DFT results

compound & symmetry & functional & G [GPa] & Young's modulus [GPa] \\
\hline
orthorhombic Mn$_3$Ga$_2$Al intermetallic & Cmmm, No. 65 & r2SCAN & 71 & 173 \\
triclinic MgV$_6$O$_5$F$_{19}$ & P1, No. 1 & r²SCAN+U & 16 & 39 \\
orthorhombic ordered Sb$_2$Se$_{1.5}$S$_{1.5}$ & Pmc2$_1$, No. 26 & r²SCAN+rVV10 & 16 & 42 \\
monoclinic thallium chromium oxide TlCr$_3$O$_8$ & C2/m, No. 12 & r²SCAN+U & 20 & 51 \\
tetragonal magnesium zinc nitride Mg$_2$ZnN$_2$ & I4/mmm, No. 139 & r2SCAN & 63 & 162 \\
ZnRh2O4 & Fd-3m & r²SCAN+rVV10 & 61 & 167 \\
orthorhombic manganese iron boride MnFe$_2$B$_4$ & Immm, No. 71 & PBEsol & 169 & 429 \\
orthorhombic HgSO$_4$·H$_2$O & Pna2$_1$, No. 33 & r²SCAN+rVV10 & 18 & 49 \\
trigonal Mg$_4$O$_3$(OH)$_2$ & P$\bar{3}$m1, No. 164 & r²SCAN+rVV10 & 80 & 191 \\
Ca10(PO4)6Se & P-3 & r2SCAN & 45 & 116 \\
tetragonal niobium oxide Nb$_4$O$_5$ & P4$_2$/nmc, No. 137 & r2SCAN & 127 & 325 \\
monoclinic potassium barium niobium oxide K$_4$BaNb$_5$O$_{15}$ & C2/m, No. 12 & r2SCAN & 120 & 298 \\